Computed values

Task: estimate the DFT-PBEsol result for ordered Mg$_{0.5}$Cd$_{0.25}$Zn$_{0.25}$O (Pm, monoclinic) ((001)-plane biaxial strain: -0.8%) (remark: doubtful).
Answer: mean electronic dielectric constant ε$_{∞}$ 4.163 and direction-averaged n(0) 2.040

Q: What does DFT-PBEsol give for Ge2SbScTe5 (P3m1)?
A: The harmonic average of the effective mass of holes over crystal directions is 0.108 m_e.

Task: estimate the LAK result for calcite-type manganese carbonate.
Answer: electron band mass 1.29 m_e

Q: What does DFT-r2SCAN give for NiPtSn$_{2}$Zr$_{2}$ (R3m, rhombohedral) (uniaxial [1$\bar{1}$00] strain of +1.5%)?
A: The harmonic average of the effective mass of holes over crystal directions is 0.528 m_e.

Task: estimate the PET-OMat-S (machine-learned potential) result for CoNi$_{4}$Si$_{10}$ (Immm, orthorhombic) ((001)-plane biaxial strain: -2.4%).
Answer: E$_{strained}$ − E$_{unstrained}$ 10.49 meV per atom and mean biaxial stress (tension positive) -5.703 GPa

Q: What does DFT-PBE give for BFe$_{4}$Lu (P6/mmm, hexagonal)?
A: The average volume per atom is 13 Å3/atom.

Task: estimate the PET-OMat-S (machine-learned potential) result for CdGa$_{2}$S$_{4}$ (cadmium thiogallate) (Fd$\bar{3}$m, cubic).
Answer: lowest zone-centre optic mode frequency (negative when imaginary) 67.01 1/cm

Task: estimate the DFT-PBE result for TaNbW2C2N2 (Pmm2, no. 25) ((001) plane strained biaxially by +1.5%).
Answer: theoretical energy band gap 0.0 eV

Q: What does DFT-PBE give for FeRu (Cmmm, orthorhombic)?
A: The a-axis lattice constant is 2.862 Å, the length of lattice vector b is 4.373 Å, the lattice parameter c is 4.235 Å, the crystal density is 9.834 g/cc, the mean distance to the closest neighbouring atom is 2.556 Å and the closest interatomic contact involving ruthenium is 2.556 Å.

Q: What does PBE+U give for CsFeO$_{4}$Ti (Imm2, orthorhombic)?
A: The E$_{form}$ is -2.6 eV atom⁻¹.

Q: What does DFT-PBE give for Si$_{2}$TaTi (Cmmm, orthorhombic)?
A: The average volume per atom is 15 Å3/atom.

Task: estimate the DFT-r2SCAN result for O$_{5}$TaV (I4mm, tetragonal) (at p = 4 GPa).
Answer: a-axis lattice constant 5.083 Å, lattice parameter c 8.970 Å, crystal density 4.469 g/cc and mean distance to the closest neighbouring atom 1.784 Å